Computed values

At the DFT (r2SCAN) level, trigonal Nb2CH [P3m1, trigonal] shows an atomic volume of 11.2 Å³/atom.